First-principles data

DFT-PBEsol run on tetragonal HfCoIn₅ (No. 123), neutral In vacancy (VIn) (11-fold site), 28-site supercell, all Δμ = 0 relative to the elemental phases finished: defect formation energy = 0.58 eV
DFT-r2SCAN run on monoclinic Mg₂La₃Ga₉ (No. 12), neutral Mg-on-Ga antisite defect (MgGa) (3-fold site), 28-site supercell, all Δμ = 0 relative to the elemental phases finished: defect formation energy = 0.58 eV
AM05 run on cubic IrPdCuGa (No. 216), neutral Pd vacancy (VPd), 32-site supercell, all Δμ = 0 relative to the elemental phases (remark: doubtful: it includes the strain energy of another functional's geometry) finished: defect formation energy = 1.57 eV
DFT-PBEsol run on nordenskiöldine (CaB₂SnO₆), neutral Ca vacancy (VCa), 40-site supercell, all Δμ = 0 relative to the elemental phases finished: defect formation energy = 11.08 eV
DFT-PBEsol run on monoclinic InAl₃P₄ (No. 6), neutral interstitial H (Hᵢ), 32-site supercell, all Δμ = 0 relative to the elemental phases finished: defect formation energy = 1.45 eV
DFT-PBEsol run on triclinic BaSr₂CrF₈ (No. 2), neutral Ba-on-Sr antisite defect (BaSr), 36-site supercell, all Δμ = 0 relative to the elemental phases finished: defect formation energy = 0.17 eV
DFT-HSE06 run on hexagonal BaSrPt₈B₂ (No. 191), neutral Pt vacancy (VPt) (13-fold site), 36-site supercell, all Δμ = 0 relative to the elemental phases (remark: doubtful: it includes the strain energy of another functional's geometry) finished: defect formation energy = 2.01 eV
DFT-r2SCAN run on monoclinic Ga₅Al₃As₂Sb₆ (No. 6), neutral Ga-on-Sb antisite defect (GaSb) (site 6 of 6), 32-site supercell, all Δμ = 0 relative to the elemental phases (remark: doubtful) finished: defect formation energy = 1.27 eV